DFT results

Calculations on Mg on Ga's site next to S on O's site in β-Ga2O3 in C2/m (charge +3, at a 6-fold site of Ga and a 3-fold site of O, C1 symmetry, local vibrational mode: the 2nd highest of 2, mainly a stretch of O-S) with PBEsol at r2SCAN's lattice (remark: its lab check passed, but had no case like this; may lie within the host's longitudinal optical band) yield a harmonic vibrational wavenumber of 821 cm-1.
With r2SCAN meta-GGA, we obtain for Pt hopping between interstitial positions in Mo3Si in No. 223 (remark: not checked against measurements; a lower, disordered structure isn't counted) an activation energy for migration in three dimensions of 1.39 eV and a formation energy of the highest transition state for Pt migration, referenced to bulk Pt of 7.20 eV.
With HSE06 hybrid DFT, we obtain for a near-interfacial V_Si center in a SiO2-on-Si(111) stack (3.8 Å on the Si side of interface 2, site bonded to 4 Si atoms) (remark: one site in one model; the defect moves or rebonds away from this site; a nearby site is lower; a lower state of another sort isn't counted; includes a wider rearrangement of the stack; this method missed its lab check; includes rebonding) a configuration-coordinate difference ΔQ between the +2 and 0 charge states of 15.7 amu^½ Å.
Calculations on cyclo[CH2CH2CH2CH2CH2CH2]_ads → cyclo[CH2CH2CH2CH2CH2CH]_ads + H_ads at the rhodium (100) surface with RPBE//rev-vdW-DF2 (remark: the reactant is unbound in this method, so this means little) yield a barrier height from the adsorbed reactant to the transition state of 0.71 eV.